First-principles data

We ran r²SCAN molecular dynamics on one impact of a neutral 50 eV Ar atom on (100) surface of silicon, initially bare with p(2×2) buckled dimers, after addition of 13.5 fluorine atoms per square nanometer (normal incidence, aimed at a point 0.1 Å from the middle of the widest gap between the top atoms, trajectory passing 1.44 Å from F 0.5 Å below the top and 0.89 Å from Si 3.5 Å below the top, slab at 0 K, depth measured down from the host's highest atom, negative above it) (remark: one trajectory, not a mean) and found that its kinetic energy of the impinging particle at a simulation time of 0.8 fs is 50.03 eV, its kinetic energy of the impinging particle at a simulation time of 5 fs is 50.00 eV, its kinetic energy of the impinging particle at a simulation time of 9.2 fs is 49.72 eV, its kinetic energy of the impinging particle at a simulation time of 13.4 fs is 48.64 eV, its kinetic energy of the impinging particle at a simulation time of 17.7 fs is 45.27 eV and its kinetic energy of the impinging particle at a simulation time of 22.2 fs is 42.09 eV.